Calculated properties

Q: What does r²SCAN+U give for KFe3(HPO4)2(H2PO4)F2 (C2/c)?
A: The NN H–O separation is 0.99 Å, the NN P–O separation is 1.50 Å, the NN H–F separation is 1.71 Å, the NN Fe–O separation is 2.00 Å and the NN K–O separation is 2.86 Å.

Q: What does DFT-r2SCAN give for La2Re3B7 (Pcca)?
A: The nearest-neighbour B–B distance is 1.68 Å, the NN Re–B separation is 2.10 Å and the NN La–B separation is 2.77 Å.

Task: estimate the DFT-r2SCAN result for V4GaGeC2 (P-6m2).
Answer: NN V–C separation 2.02 Å, NN V–Ge separation 2.60 Å and NN V–Ga separation 2.69 Å

Task: estimate the DFT-r2SCAN result for calcium orthostannate (Cmce).
Answer: NN Sn–O separation 2.04 Å and NN Ca–O separation 2.21 Å

Task: estimate the r²SCAN+rVV10 result for C15H13N3O5 (P-1).
Answer: NN H–O separation 0.98 Å, NN C–H separation 1.08 Å, NN O–N separation 1.22 Å, NN C–N separation 1.29 Å, NN C–O separation 1.35 Å and nearest-neighbour C–C distance 1.38 Å

Q: What does DFT-r2SCAN give for LaFeCuC (P4/nmm)?
A: The NN Fe–C separation is 2.00 Å, the nearest-neighbour Cu–Cu distance is 2.41 Å and the NN La–C separation is 2.84 Å.

Q: What does r²SCAN+rVV10 give for RbNa2Tl3Cl6 (C2/m)?
A: The NN Na–Cl separation is 2.74 Å, the NN Tl–Cl separation is 2.96 Å and the NN Rb–Cl separation is 3.13 Å.

Task: estimate the DFT-r2SCAN result for TiRhIr6 (Fm-3m).
Answer: nearest-neighbour Ir–Ir distance 2.72 Å, NN Rh–Ir separation 2.72 Å and NN Ti–Ir separation 2.72 Å

Task: estimate the DFT-r2SCAN result for CaCu5In (I-4m2).
Answer: nearest-neighbour Cu–Cu distance 2.44 Å, NN Cu–In separation 2.55 Å and NN Ca–Cu separation 2.90 Å

Q: What does r²SCAN+rVV10 give for PrHoH2Br4 (P-6m2)?
A: The NN Ho–H separation is 2.25 Å, the NN Pr–H separation is 2.25 Å, the NN Ho–Br separation is 2.92 Å and the NN Pr–Br separation is 3.01 Å.

Q: What does DFT-r2SCAN give for La2Ir3AuGe4 (P-4m2)?
A: The NN Ir–Ge separation is 2.44 Å, the NN Au–Ge separation is 2.59 Å and the NN La–Ge separation is 3.26 Å.

Q: What does DFT-r2SCAN give for Ba2AlSi (P21/m)?
A: The NN Al–Si separation is 2.60 Å and the NN Ba–Si separation is 3.46 Å.